[HSE06 ΔSCF] model of the nitrided Si(001)–SiO2 interface, Si atom (bonded to 1 F at 1.62 Å, 1 N at 1.74 Å and 2 Si at 2.33 to 2.36 Å; bonded to the added F; 1.3 Å into the Si from the interface) at a regular Si-Si bond with added F (charge -1; 1.2 Å into the Si from the interface) in a stack (remark: atoms' shifts narrowly missed their lab check; one small model of the interface; atoms move off their sites; the frozen core made Si's shifts 12% too large in test molecules): Si 2p BE shift vs. the same atom without the defect = 0.51 eV